Simulation summary

## FeTe, sheet
PBE results
lowest q = 0 optical phonon frequency ν$_{opt}$ (minus sign if imaginary): 85.51 cm⁻¹

## Pb$_{2}$OF$_{2}$ (Cmmm)
PBEsol results
calculated smallest direct gap: 1.516 eV